Computed values

At the r2SCAN level, an ultrathin sheet of Mg₂Br₃F shows a harmonic mean of the directional hole effective masses of 0.656 mₑ. According to PBE, SnMg₂GeO₆ (space group R3) (+1% strain applied along the [11-20] axis) (remark: doubtful) has a harmonic mean of the directional hole effective masses of 1.933 mₑ. At the r2SCAN+D4 level, NaInCl4 (space group P3m1) (remark: doubtful) shows a harmonic mean of the directional hole effective masses of 3.468 mₑ. According to PBEsol+D3, H₂TeO₃ (space group P1) has a harmonic mean of the directional hole effective masses of 2.337 mₑ. According to revTPSS, cubic perovskite lead metastannate (remark: doubtful) has a harmonic mean of the directional hole effective masses of 1.421 mₑ. According to PBE, ordered MnS₀.₅Te₀.₅ (space group Cm) (keeping the Cd₂STe lattice) has a harmonic mean of the directional hole effective masses of 0.220 mₑ and a maximum local spin moment of 4.466 μ_B. According to PBEsol, Ti₂CaSrO₆ (space group I-42m) (shear strain of +3% between the [100] and [001] directions) (remark: doubtful) has a harmonic mean of the directional hole effective masses of 2.218 mₑ. According to PBEsol, AlInCu₂O₄ (space group P2/m) has a harmonic mean of the directional hole effective masses of 1.123 mₑ, a VRH shear modulus G of 54.74 GPa, a Young's modulus (Voigt–Reuss–Hill average) of 146.9 GPa, a polycrystalline Poisson's ratio ν (Hill average) of 0.342 and a polycrystalline longitudinal elastic wave velocity vl of 6.229 km s⁻¹. According to PBEsol, petedunnite (ZnCaSi₂O₆) (space group C2/c) (shear strain of +0.75% between the [100] and [010] directions) has a harmonic mean of the directional hole effective masses of 2.409 mₑ, an E_strained − E_unstrained of 0.098 meV atom⁻¹ and a shear stress τ of 0.386 GPa. At the PBEsol level, Ga₂InScO₆ (space group R3) (uniaxial [1-100] strain of -3.6%, laterally clamped) (remark: doubtful) shows a harmonic mean of the directional hole effective masses of 1.832 mₑ. According to PBE, SnTiPbBaO₆ (space group P4₂/mmc) (uniaxial [001] strain of -2.4%, laterally clamped) (remark: doubtful) has a harmonic mean of the directional hole effective masses of 1.724 mₑ. According to PBE, strontium aluminum niobate (space group P4/mmm) (remark: doubtful) has a harmonic mean of the directional hole effective masses of 1.248 mₑ. According to PBEsol, alpha-Zr₂N₂S (under biaxial strain of -2.4% in the (11-20) plane) has a harmonic mean of the directional hole effective masses of 0.408 mₑ, an E_strained − E_unstrained of 14.40 meV atom⁻¹ and a direction-averaged in-plane stress σip (positive for tension) of -6.693 GPa. According to PBEsol, GaLi₂BO₄ (space group C2/m) (remark: doubtful) has a harmonic mean of the directional hole effective masses of 2.498 mₑ. According to PBEsol, HfGe₂SiO₈ (space group Pmmm) (under an applied pressure of 7.5 GPa) has a harmonic mean of the directional hole effective masses of 1.683 mₑ. At the PBEsol level, Zn₂Sn₂S₃Se (space group P3m1) shows a harmonic mean of the directional hole effective masses of 0.498 mₑ.